At the r2SCAN level, HfTa₃Ni₃Al₅ intermetallic (Cm, #8) shows a shear modulus of 116 GPa and a Young's modulus of 287 GPa.

At the r2SCAN level, Fe8Co7B2 (P4/mbm) shows a shear modulus of 104 GPa and a Young's modulus of 266 GPa.